Calculated properties

We ran r2SCAN+rVV10 on LiBr2 (I4/mmm) and found that its heat of formation is -1.07 eV atom⁻¹.